First-principles data

Calculations on dithallium tritelluride (space group Cc) with r2SCAN yield a density ρ of 7.18 g/cm3, an energy relative to the most stable decomposition products of 32 meV per atom and a cohesive energy of 2.40 eV/atom. As measured, Tl2Te3 (Cc) has a density of 7.988 g/cm³ (monoclinic, X-ray density, X-ray diffraction). Calculations on SnHg2S4 (space group I-42m) with r²SCAN+rVV10 yield a density ρ of 5.94 g/cm3, an energy relative to the most stable decomposition products of 62 meV per atom and a cohesive energy of 2.76 eV/atom. Calculations on Sc2OSe2 (space group C2/m) with r2SCAN yield a density ρ of 4.32 g/cm3, an energy relative to the most stable decomposition products of 44 meV per atom and a cohesive energy of 5.74 eV/atom. With r2SCAN, we obtain for RhMn4S8 (space group C2/m) a density ρ of 4.22 g/cm3, an energy relative to the most stable decomposition products of 44 meV per atom, a cohesive energy of 4.03 eV/atom and an electronic density of states at the Fermi level N(E_F) of 0.10 per eV per atom. Calculations on CdCu2SiSe4 (space group I-42m) with r2SCAN yield a density ρ of 5.41 g/cm3, an energy relative to the most stable decomposition products of -2 meV per atom and a cohesive energy of 3.43 eV/atom. With r2SCAN, we obtain for Pb3SiO8 (space group Immm) a density ρ of 8.70 g/cm3, an energy relative to the most stable decomposition products of 170 meV per atom, a cohesive energy of 4.30 eV/atom and an electronic density of states at the Fermi level N(E_F) of 0.01 per eV per atom. With r2SCAN, we obtain for Zn3Al2S6 (space group R3) a density ρ of 3.22 g/cm3, an energy relative to the most stable decomposition products of 25 meV per atom and a cohesive energy of 3.76 eV/atom. With r2SCAN, we obtain for VPt3 (space group Pm-3m) a density ρ of 17.82 g/cm3, an energy relative to the most stable decomposition products of -22 meV per atom, a cohesive energy of 5.93 eV/atom and an electronic density of states at the Fermi level N(E_F) of 0.92 per eV per atom. With r2SCAN, we obtain for Ru3W (space group P63/mmc) a density ρ of 14.40 g/cm3, an energy relative to the most stable decomposition products of -3 meV per atom, a cohesive energy of 6.77 eV/atom and an electronic density of states at the Fermi level N(E_F) of 1.00 per eV per atom. Calculations on Lu2O2(O2) (space group C2/m) with r2SCAN yield a density ρ of 9.47 g/cm3, an energy relative to the most stable decomposition products of 25 meV per atom and a cohesive energy of 6.53 eV/atom. Calculations on AuRh2Hf (space group P4/mmm) with r2SCAN yield a density ρ of 15.29 g/cm3, an energy relative to the most stable decomposition products of -28 meV per atom, a cohesive energy of 5.92 eV/atom and an electronic density of states at the Fermi level N(E_F) of 0.67 per eV per atom. With r2SCAN, we obtain for ZnCu2SiSe3S (space group Cm) a density ρ of 5.02 g/cm3, an energy relative to the most stable decomposition products of 10 meV per atom and a cohesive energy of 3.59 eV/atom. With r2SCAN, we obtain for Ru2Ba3O9 (space group R-3m) a density ρ of 6.53 g/cm3, an energy relative to the most stable decomposition products of 15 meV per atom, a cohesive energy of 5.18 eV/atom and an electronic density of states at the Fermi level N(E_F) of 0.48 per eV per atom. With r2SCAN, we obtain for Ga2SnO4 (space group Ama2) a density ρ of 5.12 g/cm3, an energy relative to the most stable decomposition products of 69 meV per atom and a cohesive energy of 4.72 eV/atom. With r2SCAN, we obtain for GaMnYO5 (space group Pbam) a density ρ of 5.60 g/cm3, an energy relative to the most stable decomposition products of -31 meV per atom and a cohesive energy of 5.76 eV/atom. Calculations on MgZn2Se3 (space group Cmc21) with r²SCAN+rVV10 yield a density ρ of 4.59 g/cm3, an energy relative to the most stable decomposition products of 19 meV per atom and a cohesive energy of 3.24 eV/atom.